First-principles data

compound & space group & case & method & result \\
\hline
Th5Pb4 & P63/mcm, No. 193 & - & r2SCAN & shear modulus 42 GPa; modulus of elasticity 106 GPa \\
AgAlSnSe4 & I-4, No. 82 & (101) surface & r2SCAN & surface energy 0.43 J/m2 \\
HfMoSb4 & Cm, No. 8 & - & r2SCAN & net magnetization 0.00 Bohr magnetons per atom \\
AgGaTeSe & Cc, No. 9 & - & HSE06 & theoretical smallest direct gap 1.25 eV \\
Mg3Ni2Al9 & Immm & (130) surface, no spin & r2SCAN+rVV10 & surface energy 1.09 J/m2 \\
α-Fe2O3 & R-3c & (01-12) surface, on: anion & r2SCAN+U & ΔE_H* (anion site) -0.77 eV \\
ordered CdGeAs1.5P0.5 & C2, No. 5 & - & G0W0 with spin-orbit coupling & theoretical band-gap energy 0.64 eV \\
Pt5AlSb & P4/mmm, No. 123 & - & r2SCAN & bulk modulus 204 GPa \\
Nb2Tc2C3 & C2/m & - & r2SCAN & ΔE_f -0.28 eV atom⁻¹ \\
BaLa4O6 & Cmcm & - & r2SCAN & shear modulus 43 GPa; modulus of elasticity 114 GPa \\
RuIn32As7P24 & P1 & - & HSEsol & ΔE_f -0.26 eV atom⁻¹ \\
YScSe2 & R-3m & - & r2SCANh & theoretical band-gap energy 0.00 eV \\
Ba2Bi2O5 & P21/c, No. 14 & - & r2SCAN+rVV10 & net magnetization 0.00 Bohr magnetons per atom \\
Hg3BeSe4 & P-43m, No. 215 & - & r2SCAN+rVV10 & net magnetization 0.00 Bohr magnetons per atom \\
Hf2TiO6 & P42/mnm & - & HSE06 (on a learned potential's structures, which DFT didn't relax again where its forces were small, with any size correction from that potential's own relaxations, and in HSE06's lattice) & energy barrier for interstitial hydrogen migration in three dimensions with the HSE06 hybrid functional 1.243 eV \\
ScIn3S6 & R-3, No. 148 & - & r2SCAN+rVV10 & shear modulus 31 GPa; modulus of elasticity 82 GPa \\